Computed values

ZrSn2SSe5 (space group P3m1), Al substituting for Sn (site 2 of 2), 1 in 8 by r2SCAN+rVV10 (remark: doubtful) → cell spin magnetic moment 0.000 μB, maximum local spin moment 0.000 μB